Calculated properties

DFT-HSE06 predicts that Sr<sub>6</sub>Mn<sub>5</sub>O<sub>15</sub> (R32, no. 155) has a calculated direct band gap of 2.62 eV. DFT-HSE06 gives LaCeBr<sub>6</sub> (P-6, no. 174) a calculated direct band gap of 4.38 eV.